complex of one oxygen vacancy and 2 hydrogen atoms near the m-HfO2(001)/a-SiO2 interface, 2.0 Å from interface 1 on the amorphous SiO2 side by r2SCAN (remark: one site in one model; this method missed its lab check) => O-H bond length (charge state +2) 0.975 Å, harmonic O-H stretch wavenumber (charge state +2) 3597 cm-1, anharmonic O-H stretch wavenumber (charge state +2) 3401 cm-1, harmonic O-D stretch wavenumber (charge state +2) 2619 cm-1, anharmonic O-D stretch wavenumber (charge state +2) 2514 cm-1
three-N-backbonded Ga dangling bond plus OH near the interface between SiO2 and the polar faces of Al0.25Ga0.75N, in Al0.25Ga0.75N, 0.6 Å from the metal-polar Al0.25Ga0.75N(0001)/SiO2 interface (no. 1) by r2SCAN (remark: one site in one model; the passivant also bonds to other atoms; this method missed its lab check) => O-H bond length (charge state 0) 0.972 Å, harmonic O-H stretch wavenumber (charge state 0) 3601 cm-1, anharmonic O-H stretch wavenumber (charge state 0) 3384 cm-1, harmonic O-D stretch wavenumber (charge state 0) 2621 cm-1, anharmonic O-D stretch wavenumber (charge state 0) 2507 cm-1
O dangling bond (backed by one Ge) with added H near the interface of GeO2 on Ge(111), 5.3 Å from interface 2 on the amorphous GeO2 side by r2SCAN (remark: one site in one model; this method missed its lab check) => O-H bond length (charge state 0) 0.969 Å, harmonic O-H stretch wavenumber (charge state 0) 3702 cm-1, anharmonic O-H stretch wavenumber (charge state 0) 3517 cm-1, harmonic O-D stretch wavenumber (charge state 0) 2695 cm-1, anharmonic O-D stretch wavenumber (charge state 0) 2596 cm-1
an O vacancy with added H and F near the interface of amorphous Al2O3 on amorphous InGaZnO4, 5.1 Å into the amorphous Al2O3 from interface 1 by r2SCAN (remark: one site in one model; this method missed its lab check) => O-H bond length (charge state +2) 0.971 Å, harmonic O-H stretch wavenumber (charge state +2) 3614 cm-1, anharmonic O-H stretch wavenumber (charge state +2) 3403 cm-1, harmonic O-D stretch wavenumber (charge state +2) 2631 cm-1, anharmonic O-D stretch wavenumber (charge state +2) 2519 cm-1
As dangling bond (backed by one Al, one Ga and one In) with added OH near the interface of Al2O3 on As-terminated In0.5Ga0.5As(001), interface 1 (Al2O3 on the upper As-terminated In0.5Ga0.5As(001) face), 1.1 Å into the In0.5Ga0.5As by r2SCAN (remark: one site in one model; the passivant doesn't stay bonded at the defect; the defect moves or rebonds away from this site; this method missed its lab check) => O-H bond length (charge state 0) 0.962 Å, harmonic O-H stretch wavenumber (charge state 0) 3783 cm-1, anharmonic O-H stretch wavenumber (charge state 0) 3596 cm-1, harmonic O-D stretch wavenumber (charge state 0) 2754 cm-1, anharmonic O-D stretch wavenumber (charge state 0) 2654 cm-1